Calculated properties

rhombohedral NaLi2Au3C6 (space group R32, rhombohedral) / HSE06 hybrid DFT (remark: doubtful: it includes the strain energy of another functional's geometry) / LiAuC2–NaAuC2 mixing energy (P-6m2 endmembers as reference): 6.556 meV/atom